Q: What does DFT-r2SCAN give for •Si≡(Ge,O,Si) dangling bond near the interface of the HfO2/SiO2/Si0.75Ge0.25(001) stack with the Si0.75Ge0.25 strained to Si (0.6 Å into the Si0.75Ge0.25 from interface 1, the upper (001) face of Si0.75Ge0.25 against SiO2, total charge 0, reaction: Si-H + H2S → Si-SH + H2) (remark: one path at one site in one model; an end point may not be fully relaxed; the reactants have a lower arrangement; not checked against measurements)?
A: The E_IS − [E(neutral passivated site) + E(H2S, gas)] is -0.99 eV.